formula & space group & case & functional & remark & result \\
\hline
the reaction H2O2* → OOH* + H* on Mo(110) precovered with 1.7 C6H6 per nm² & - & 1.75 nm² cell & optB88-vdW//rev-vdW-DF2 & the same calculation in rev-vdW-DF2 missed its lab check on clean surfaces' barriers; only an estimate, as no saddle converged; a reactant or product has no intact minimum; the clean surface's cell may differ in width; the clean surface's value is doubtful & transition-state energy relative to that on the clean surface, both referenced to the gas phase 0.15 eV \\
extra Ga atom at an interstitial site near the amorphous Al2O3/amorphous InGa3Zn2O8 interface & - & 2.3 Å into the amorphous InGa3Zn2O8 from interface 1, bonded to 4 O at charge +3 & DFT (r2SCAN) & one site in one model; shallow levels aren't counted; includes a wider rearrangement of the stack & stable defect charge from VBM to CBM of amorphous InGa3Zn2O8 3 e \\
Al-doped polar orthorhombic HfO2 (Pca2₁) with Al on 12.5% of cation sites and charge-compensating vacancies on 3.12% of O sites & - & ε_xx = ε_yy = 0% referred to the polar phase's (111) plane, this phase's own lowest-energy orientation, one SQS realization, Hf28Al4O62 & DFT (LDA) & not checked against measurements & shortest cell edge in the pseudocubic setting 4.929 Å; intermediate-length cell edge in the pseudocubic setting 4.970 Å; pseudocubic long-axis length 5.184 Å \\
HfB2 & P6/mmm, No. 191 & Ir diffusion by exchange with a vacancy, Hf sublattice, paired with V_Hf, rich limits at the elemental references or the onset of spontaneous vacancy formation, other compounds not considered & RPBE on r2SCAN geometries & the same calculation in r2SCAN missed its lab check; may not be converged with the cell's size; diffusion in real samples may be far faster & Q with thermal equilibrium vacancies (Hf-rich limit) 8.59 eV; Q with thermal equilibrium vacancies (B-rich limit) 5.66 eV \\
Ni(CH2CHCH2)2* → Ni(CH2CHCH2)(CH2CHCH)* + H* on the Si-terminated NiSi2(111) surface with 2.6 N(CH3)2/nm² preadsorbed & - & slab cell with a surface area of 1.15 nm² & RPBE//rev-vdW-DF2 & the reactant is unbound in this method, so this means little & transition-state energy relative to the adsorbed reactant 1.32 eV \\
V2AlC & P6_3/mmc, No. 194 & substitutional Ge impurity at the vanadium site (Ge_{V}) & optB86b-vdW on r2SCAN geometries & not checked against measurements & defect formation energy of dissolved Ge, chemical potentials fixed by bulk Ge and bulk V 3.89 eV \\
Mo3Si & Pm-3n, No. 223 & bound Cl–vacancy pair, with the vacancy on the Mo site,, chlorine with 6 Mo and 3 Si in its coordination shell & DFT (r2SCAN) & not checked against measurements & interstitial Cl–vacancy binding energy without zero-point correction (positive = attractive) 5.83 eV; vacancy trapping energy of interstitial chlorine with zero-point correction (positive when trapping is favorable) 5.85 eV \\
transfer of one hydrogen atom from SiH2Cl2* to the surface, leaving SiHCl2*, on Cl-modified CoSi(100) (Co/Si-terminated, 8.5 preadsorbed Cl/nm²) & - & slab cell with a surface area of 1.17 nm² & harmonic transition-state theory on rev-vdW-DF2 & this method missed its lab check on clean surfaces' barriers; the surface itself rearranges; it may split as it lands; getting through the layer probably has a higher barrier & log₁₀ of the forward rate constant k_f (s⁻¹) at 200 °C 2.7; log₁₀ of the forward rate constant k_f (s⁻¹) at 300 °C 4.2; log₁₀ of the forward rate constant k_f (s⁻¹) at 400 °C 5.3 \\
N_O near the a-HfO2/a-InGa3Zn2O8 interface & - & 1.9 Å into the amorphous HfO2 from interface 1, at a site bonded to 3 Hf + 1 Zn, Fermi level at the VBM of amorphous InGa3Zn2O8, against N2 molecules and O2 molecules & DFT (r2SCAN) & one site in one model; includes a wider rearrangement of the stack; not converged with the cell's size; not checked against measurements & defect formation energy E_f for q = +5 -3.67 eV; defect formation energy E_f for q = +4 -2.59 eV; defect formation energy E_f for q = +3 -0.41 eV \\
Al3Ta & I4/mmm, No. 139 & added Ta atom, on the Al sublattice, displacing the host Al, D0_22 type & r2SCAN + defect scattering theory & not checked against measurements; only the initial slope, as a whole at.% may add far less; may not be converged with the cell's size; a host atom left its site as it relaxed; spin-orbit coupling would change it & direction-averaged residual resistivity per atomic percent in the dilute limit 183 μΩ cm per at.%; dρ_0,a/dc (c → 0) 204 μΩ cm per at.%; c-axis residual resistivity per atomic percent in the dilute limit 143 μΩ cm per at.% \\
TaN & P-6m2 & Fe on N's site, rich limits set by the pure elements or spontaneous vacancies, ignoring other compounds & RPBE on r2SCAN geometries & not checked against measurements; may not be converged with the cell's size & heat of solution of bulk iron at the Ta-rich limit 6.36 eV; heat of solution of bulk iron at the N-rich limit 8.25 eV \\
Ru(0001) covered by a quarter monolayer of hcp-hollow O in a (2×2) structure & - & band of the skeletal bend at N bonded to two C and two Ru (the higher in wavenumber of 2 such; one mode per cell) at the reacting site after the step SiMe3(NMe2) → SiMe3* + NMe2*, 1.0 nm² per periodic cell & rev-vdW-DF2 & not checked against measurements; the product may have lower forms & infrared intensity per cell for polarization perpendicular to the surface 0.0 km/mol \\
α-cristobalite SiO2(101) with a single-silanol density of 4.9 nm⁻² & - & reaction Si-O-H* + ZrCl4 → Si-O-ZrCl3* + HCl (next cycle's ligand exchange; following O-H* + SiCl4 → O-SiCl3* + HCl and then O-SiCl3* + H2O → O-SiCl2(OH)* + HCl and then O-SiCl2(OH)* + H2O → O-SiCl(OH)2* + HCl and then O-SiCl(OH)2* + H2O → O-Si(OH)3* + HCl; the grafted Si is bonded to one O of the surface), A_cell = 1.63 nm² & HSE06-D3(BJ)//r2SCAN+rVV10 & not checked against measurements & pre-reaction adsorption energy (negative = energetically favorable) -1.50 eV; reaction energy from separated reactants to separated products -0.65 eV; reaction energy from isolated reactants to adsorbed products (before desorption) -0.94 eV; energy of desorption of the volatile reaction product 0.29 eV \\
second transition state in the aqueous cleavage of the Si-N bond of Si(OSiH3)(NH2)2-NHSiH3 (a cluster model of silicon oxynitride) by H2F3⁻ & - & 3 further explicit waters, etchant at 1 mol/L, associative path; at this point: H transfer & B3LYP-D4/C-PCM & - & silicon–nitrogen separation along the bond to the leaving group 1.719 Å; magnitude of the imaginary wavenumber 854 cm⁻¹ \\
Nb4N3 & I4/mmm, No. 139 & Li diffusion by exchange with a vacancy, substitutional on the Nb site, paired with V_Nb & DFT (r2SCAN) & - & Bader charge of Li in the lowest-energy configuration 0.88 e; local magnetic moment on Li in the most stable configuration 0 μB; relaxation volume Ω_rel of the lowest-energy state -5.8 Å3; shortest Li–N interatomic distance in the most stable configuration 2.18 Å \\
orthorhombic Sb2Se3 & Pnma, No. 62 & Zn in an interstitial position (Zn_{i}) & DD-RSH-CAM & - & nearest-neighbor Zn-Se distance (charge state +2) 2.44 Å; nearest-neighbor Zn-Se distance (charge state 0) 2.48 Å \\